DFT results

substitutional Si on the Sc site at the Σ5 (310)[001] symmetric tilt grain boundary in L1₂-ordered Al$_3$Sc, substitutional at the most compressed Sc site, one solute per 1.06 nm²; DFT-r2SCAN (remark: not checked against measurements); segregation energy from a substitutional site in bulk Al3Sc (negative if bound) -0.29 eV